Calculated properties

With r2SCAN, we obtain for NiRh3 in No. 221 a shear modulus G of 131 GPa and an E-modulus of 335 GPa.

With r2SCAN, we obtain for GeSi2O6 in P32 a shear modulus G of 38 GPa and an E-modulus of 87 GPa.

Calculations on Mg3ZnSb2N6 in P21 with r2SCAN+rVV10 yield a shear modulus G of 65 GPa and an E-modulus of 167 GPa.

Calculations on Bi2Zr5O13 in No. 14 with r2SCAN yield a shear modulus G of 65 GPa and an E-modulus of 162 GPa.

Calculations on RhIn13Bi13 in No. 146 with r2SCAN+rVV10 yield a shear modulus G of 12 GPa and an E-modulus of 32 GPa.

Calculations on Ca2MgPd13Si2 in No. 160 with r2SCAN yield a shear modulus G of 18 GPa and an E-modulus of 50 GPa.

With r2SCAN, we obtain for CaCuAl in No. 74 a shear modulus G of 44 GPa and an E-modulus of 107 GPa.

With r2SCAN, we obtain for NaCa3SiS3 in No. 217 a shear modulus G of 28 GPa and an E-modulus of 69 GPa.